Simulation summary

HSE06 hybrid DFT predicts that a (110)-oriented Cr₅V₃ surface (P4/mmm) (8.1-Å-thick slab) (remark: doubtful: it includes the strain energy of another functional's geometry) has a specific surface energy of 3.46 J m⁻².